Calculated properties

[r2SCAN with the gap of HSE06, with independent particles] K2La2Ti3O10 in I4/mmm: film's extinction coefficient k at 532 nm = 0.00, film's refractive index n at 532 nm = 2.17
[r2SCAN with the gap of HSE06, with independent particles] Ba₂GeAs₂ in P2₁/c, monoclinic: film's extinction coefficient k at 532 nm = 1.48, film's refractive index n at 532 nm = 3.56